{"formula": "RbMnSn2Br8", "sg": "P-1", "xc": "r2SCAN+U+rVV10", "formation energy [eV/atom]": -1.03}
{"formula": "La5Ni2Al3", "sg": "Cmcm", "xc": "r2SCAN", "Im ε_inter at ħω = 0.5 eV": 81, "Im ε_inter at ħω = 0.75 eV": 49, "Im ε_inter at ħω = 1 eV": 40, "Im ε_inter at ħω = 1.25 eV": 32, "Im ε_inter at ħω = 1.5 eV": 27, "Im ε_inter at ħω = 2 eV": 22}
{"formula": "Sc2Ti2O5Se2", "sg": "I4/mmm", "xc": "r2SCAN + SOC", "valence-band spin splitting [meV]": 0.00, "k-linear spin-splitting coefficient of the valence band [eV Å]": 0.00, "conduction-band spin splitting [meV]": 0.00, "spin-splitting strength α in the conduction band [eV Å]": 0.00}
{"formula": "tetragonal intermetallic VRu3Ga2", "sg": "#123", "xc": "r2SCAN", "average volume per atom [Å^3/atom]": 13.4}
{"formula": "monoclinic C10H14Cu2I2N4Se2", "sg": "#14", "xc": "HSE06", "calculated minimum direct band gap [eV]": 3.56, "calculated electronic band gap E_g with SOC included [eV]": 3.46, "calculated SOC-corrected minimum direct gap [eV]": 3.48}
{"formula": "monoclinic intermetallic CaMg9Pd3", "sg": "#12", "xc": "r2SCAN", "Im ε_inter at ħω = 0.5 eV": 137, "Im ε_inter at ħω = 0.75 eV": 61, "Im ε_inter at ħω = 1 eV": 38, "Im ε_inter at ħω = 1.25 eV": 22, "Im ε_inter at ħω = 1.5 eV": 14, "Im ε_inter at ħω = 2 eV": 7.5}
{"formula": "tetragonal BaPd2H4 (barium palladium hydride)", "sg": "#88", "xc": "HSE06", "calculated band gap E_g [eV]": 0.00}
{"formula": "orthorhombic EuHgSnS4 (europium mercury tin sulfide)", "sg": "#40", "xc": "r2SCAN+rVV10", "pressure derivative of the band gap [meV/GPa]": 33.0, "calculated V(dE_g/dV) [eV]": -1.34, "calculated direct-gap volume deformation potential a_V [eV]": -1.34, "logarithmic derivative of the magnetic moment with respect to volume": 0.05, "hydrostatic bulk modulus [GPa]": 40.5}
{"formula": "monoclinic RhPd3Si4 (rhodium palladium silicide)", "sg": "#6", "xc": "r2SCAN", "formation energy [eV/atom]": -0.61}
{"formula": "orthorhombic intermetallic Zr3Zn5", "sg": "#63", "xc": "r2SCAN", "perceptual lightness L*": 75, "CIELAB a*": 4, "colour coordinate b*": 1, "colour coordinate C* (CIELAB)": 4}
{"formula": "monoclinic Y4PS2", "sg": "#12", "xc": "r2SCAN", "remark": "metallic, and in good metals electrons carry most of the heat", "B/G ratio": 1.72, "compressional wave velocity [km s⁻¹]": 5.54, "transverse wave speed c_T [km s⁻¹]": 3.17, "mean acoustic wave velocity [km s⁻¹]": 3.52, "Debye temperature θ_D [K]": 363, "minimum phonon thermal conductivity [W/m-K]": 0.79}
{"formula": "monoclinic CsTl2CeBr6 (cesium thallium cerium bromide)", "sg": "#14", "xc": "r2SCAN+U", "formation energy [eV/atom]": -1.71}
{"formula": "La4CuAg", "sg": "P4/mmm", "xc": "r2SCAN", "minimum La–Cu interatomic distance [angstrom]": 3.16, "minimum La–Ag interatomic distance [angstrom]": 3.28}
{"formula": "orthorhombic intermetallic BaMg5Ga2", "sg": "#71", "xc": "r2SCAN", "elastic tensor component C44 [GPa]": 13.6, "elastic tensor component C55 [GPa]": 37.5, "elastic tensor component C66 [GPa]": 39.4}
{"formula": "tetragonal SrTa2Nb2O6 (strontium tantalum niobium oxide)", "sg": "#123", "xc": "r2SCAN", "Bader partial charge averaged over Sr sites [e]": 1.67, "Bader partial charge averaged over Ta sites [e]": 2.02, "Bader partial charge averaged over Nb sites [e]": 1.18, "Bader partial charge averaged over O sites [e]": -1.35}
{"formula": "orthorhombic Rb2FeCrSe4 (rubidium iron chromium selenide)", "sg": "#70", "xc": "r2SCAN+rVV10", "splitting between the top valence band and the next same-spin band [eV]": 0.30}
{"formula": "trigonal Nb3SeI4Cl3", "sg": "#156", "xc": "r2SCAN+rVV10", "splitting of the top two valence bands [eV]": 0.00}
{"formula": "orthorhombic intermetallic Pt5In", "sg": "#65", "xc": "r2SCAN", "Im ε_inter at ħω = 3 eV": 12, "Im ε_inter at ħω = 5 eV": 5.3}
{"formula": "LiPtBi2", "sg": "P-3m1", "xc": "r2SCAN", "g(E_F) [per eV per atom]": 0.29}
{"formula": "rhombohedral Rb3CePu3S8 (rubidium cerium plutonium sulfide)", "sg": "#166", "xc": "r2SCAN+rVV10", "average volume per atom [Å^3/atom]": 29.9}
{"formula": "rhombohedral TlAg2InCl6 (thallium silver indium chloride)", "sg": "#146", "xc": "r2SCAN+rVV10 shifted to the HSE06 gap", "direct absorption onset at α = 1 μm⁻¹ [eV]": 3.80, "calculated blueshift of the absorption onset from the bandgap [eV]": 0.30, "direct absorption onset at α = 10 μm⁻¹ [eV]": 4.52, "linear absorption coefficient (direct transitions, 589 nm) [per μm]": 0.00, "ideal solar cell efficiency for a 0.5 μm thick absorber with direct absorption only [%]": 0.5}
{"formula": "CuHP2O6", "sg": "C2/c", "xc": "r2SCAN+rVV10", "hull distance [meV/atom]": 58, "cohesive energy per atom [eV/atom]": 4.87, "theoretical density [g/cm3]": 3.24}
{"formula": "CaLaFeVO6", "sg": "Pc", "xc": "r2SCAN+U shifted to the HSE06 gap", "refractive index at 589 nm for light polarized along b": 2.36, "refractive index for 589 nm light polarised at an angle of 48° to the a-axis": 2.36, "RI at 589 nm (12° from the c axis)": 2.41}
{"formula": "orthorhombic LaAuZn2Si (lanthanum gold zinc silicide)", "sg": "#44", "xc": "r2SCAN", "electronic density of states N(E_F) with SO coupling [per eV per atom]": 0.34}